Simulation summary

| formula | space group | system | functional | remark | result |
|---|---|---|---|---|---|
| YAlO3 | Pnma | +2.4% uniaxial strain along [100] | rMS-RPBEl | - | energy relative to the unstrained cell 4.160 meV/atom; uniaxial stress, positive in tension 5.307 GPa |
| NiAs-type aluminum arsenide | P63/mmc, hexagonal | - | PET-OMat-S (machine-learned potential) | - | lowest optical phonon at the zone centre (negative if imaginary) 140.0 cm⁻¹ |
| Ga3IrRh2Sc3 | P-62m, hexagonal | - | LDA (VWN) | - | calculated band gap 0.00 eV |
| HgPb2S2Se | C2/c, monoclinic | - | vdW-DF3-opt1 | doubtful: it includes the strain energy of another functional's geometry | energy of formation -0.45 eV/atom |
| Ge2La2ScZr | Immm, orthorhombic | at 8 GPa | PET-OMAD-S (machine-learned potential) | without LO-TO splitting | top optical phonon 266 cm-1 |
| S3Se3Sn2Zr | P3m1, trigonal | - | HSE06+D3(BJ) | - | lowest optical phonon at the zone centre (negative if imaginary) 24.66 cm⁻¹ |
| Al2N7Sc5 | R-3m, rhombohedral | +1.5% biaxial strain in the (0001) plane | DFT-HSE06 | - | calculated band gap 1.30 eV |
| Ag2Al2La | I4/mmm, tetragonal | at 1.5 GPa | DFT-HSE06 | - | lowest optical phonon at the zone centre (negative if imaginary) 62.25 cm⁻¹ |
| Ca3Mg2Cu2As4 | P-3m1 | - | vdW-DF3-opt1 | - | volume 20.8 Å³/atom |
| CuPd2Al4 | Cmmm | - | DFT-PBEsol | - | phonon-limited resistivity at 300 K 10.3 μΩ cm |
| SeSiZr3 | Cmcm, orthorhombic | +1.6% biaxial strain in the (001) plane | HISS | - | density of states within about 0.2 eV of the Fermi level 0.272 states/eV per atom; energy relative to the unstrained cell 5.918 meV/atom; mean in-plane stress, positive in tension 2.743 GPa |
| rutile germanium dioxide | P42/mnm, tetragonal | - | DFT-r2SCAN | - | lowest optical phonon at the zone centre (negative if imaginary) 166.1 cm⁻¹ |